Ta-Mo compound Ta₄Mo (space group R-3m), (0001) slab, film thickness 14.1 Å by TM -> density of states within about 0.2 eV of the Fermi level 1.249 states/eV per atom
In₆AgZnAu₄Y₄Ca₂ (space group Imm2) by r2SCAN+SOC -> density of states within about 0.4 eV of the Fermi level 0.348 states/eV per atom
RhLaBN (space group P4/nmm) by r2SCAN meta-GGA -> lattice constant a 3.879 Å, lattice constant c 7.476 Å, density 7.873 g/cm³, mean distance to the nearest neighbour 1.911 Å, shortest distance between two atoms 1.462 Å
magnesium cadmium sulfide Mg₃CdS₄ (space group P-43m) by DD-r2SCANH -> calculated widest gap near the Fermi level 4.729 eV, calculated gap between filled and empty levels 4.729 eV
Ba-Ir-In compound BaIrIn₂ (space group R3m), substitutional tin impurity at the indium site (Sn_In) (site 2 of 2), site fraction 1/16 by r2SCAN meta-GGA -> substitution energy -0.34 eV
Sr-Mg-In compound SrMg₄In₈ (space group C2/m) by r2SCAN meta-GGA -> lattice constant a 11.99 Å, lattice constant b 10.23 Å, lattice constant c 6.257 Å
Zr-Sc-Co-Al compound ZrSc₃Co₈Al₄ (space group Pm-3m) by HSE12s -> density of states within about 0.4 eV of the Fermi level 0.375 states/eV per atom, largest spin moment on one atom 1.887 μB
Fr-Na-Bi compound FrNa₂Bi, film with its surfaces parallel to the (010) planes, slab thickness of about 8 Å, indexed in the ordered cell, Na atoms nearest the surface replaced with Li by GGA-PBEsol -> ionization potential 3.28 eV